Calculated properties

## Ag₃NOF₈ in P4/n
r2SCAN+rVV10 results
ΔE_f: -1.1 eV per atom

## Mg₆CBi₂ in Fm3̄m
r2SCAN results
ΔE_f: -0.1 eV per atom

## Be₂Ge₅N₈ in C2/m
r2SCAN results
ΔE_f: -0.4 eV per atom

## RaZnCl2F2 in Cmc21
r2SCAN results
ΔE_f: -2.7 eV per atom

## MgGe4Se5 in R3m
r2SCAN+rVV10 results
ΔE_f: -0.4 eV per atom

## Li₈Mg₄Hg₃ZnP₈ in P4̄m2
r2SCAN results
ΔE_f: -0.7 eV per atom

## Pd₂B₂O₅ in Pmma
r2SCAN results
ΔE_f: -1.5 eV per atom

## CoNi₂ in I4/mmm
r2SCAN results
ΔE_f: 0.0 eV per atom

## chalcopyrite BeGeAs₂
HSE06 results
ΔE_f: -0.2 eV per atom

## Mn₆WO₁₂ in R3̄
r2SCAN results
ΔE_f: -2.1 eV per atom

## PbFe₂O₄ in P2₁
r2SCAN+U results
ΔE_f: -1.5 eV per atom

## HgTaSe₂ in P6̄m2
r2SCAN+rVV10 results
ΔE_f: -0.6 eV per atom

## Cs4GaAlBi4 in P21/m
r2SCAN results
ΔE_f: -0.5 eV per atom

## Ba₃AgHBrF₃ in Imm2
r2SCAN results
ΔE_f: -2.6 eV per atom

## Pt₃WO₆ in R3̄
r2SCAN results
ΔE_f: -1.0 eV per atom

## YB₂C₄ in Pm
r2SCAN results
ΔE_f: -0.3 eV per atom

## PbSc₃Te₆ in R3̄
r2SCAN results
ΔE_f: -1.1 eV per atom

## CH₂ClF in P2₁
rev-vdW-DF2 results
ΔE_f: -0.6 eV per atom

## rock-salt MgO
r2SCAN+rVV10 results
ΔE_f: -3.0 eV per atom
experiment: formation enthalpy = -601.7 kJ/mol, or -3.1181 eV/atom (298 K, coarse-crystalline)

## CuPN2 in I-42d
r2SCAN results
ΔE_f: -0.3 eV per atom

## Pr₈Ni₄O₁₇ in C2
r2SCAN+U results
ΔE_f: -2.9 eV per atom

## pyrochlore Bi2Sn2O7 in Fd-3m
r2SCAN results
ΔE_f: -1.6 eV per atom

## AlBr in Cmcm
r2SCAN+D4 results
ΔE_f: -0.6 eV per atom

## VRu3 in Pm-3m
PBEsol results
ΔE_f: -0.1 eV per atom